First-principles data

(110) KBaAlMoO6 surface (space group #216) by r²SCAN => ionization energy 6.04 eV
LiLaYTiO5Cl (space group P4/nmm), (001) surface by r2SCAN+rVV10 => ionization energy 7.22 eV
(100) InTaO4 surface (space group #109) by r²SCAN => ionization energy 7.90 eV
(110) MgBeTe2 surface (space group #33) by r²SCAN => ionization energy 6.01 eV
(001) Ba2Nb2O7 surface (space group #62) by r2SCAN+rVV10 => ionization energy 7.34 eV
(100) Ni3Ta7O20 surface (space group #65) by r²SCAN => ionization energy 5.12 eV
(100) MgSnO2(OH)2 surface (space group #12) by r2SCAN+rVV10 => ionization energy 6.08 eV
(001) ZnIn2TiO6 surface (space group #59) by r²SCAN => ionization energy 6.45 eV
Ba2SrSi4 (space group P42/mnm), (111) surface by r²SCAN => ionization energy 1.96 eV
Sr2Mg2Sb2Te (space group R-3m), (01-15) surface by r2SCAN+rVV10 => ionization energy 4.15 eV
rock-salt CsBr (space group Fm-3m), (100) surface by r2SCAN+rVV10 => ionization energy 5.95 eV; vs measured: CsBr (Pm-3m): ionisation energy 7.29 eV (photoelectric threshold)
(010) Si7C7H4 surface (space group #38) by r2SCAN+rVV10 => ionization energy 5.30 eV
(100) Cs4ZnSe3 surface (space group #62) by r2SCAN+rVV10 => ionization energy 2.69 eV
(010) LiMg2AlO4 surface (space group #26) by r²SCAN => ionization energy 4.36 eV
(100) Li2AgAuO2 surface (space group #69) by r²SCAN => ionization energy 4.63 eV
(110) CuZn2GaTe4 surface (space group #31) by r²SCAN => ionization energy 5.11 eV
(111) cubic BaF2 surface by r2SCAN+rVV10 => ionization energy 7.66 eV
BaSr2As2 (space group P-3m1), (01-11) surface by r²SCAN => ionization energy 3.12 eV
(100) CaBi2O4 surface (space group #12) by r2SCAN+U => ionization energy 4.76 eV
CsBeNbSe4 (space group I-4), (100) surface by r²SCAN => ionization energy 5.78 eV
(10-1) Cu2CdSiS4 surface (space group #12) by r2SCAN+rVV10 => ionization energy 5.24 eV
(001) (VO)2(SO4)2·H2O surface (space group #2) by r2SCAN+U+rVV10 => ionization energy 6.82 eV
Sm(HSeO3)(SeO3)·2H2O (space group P212121), (001) surface by r2SCAN+rVV10 (remark: 4f levels left out) => ionization energy 6.44 eV
(010) NaB3C2N2 surface (space group #6) by r2SCAN+rVV10 => ionization energy 2.81 eV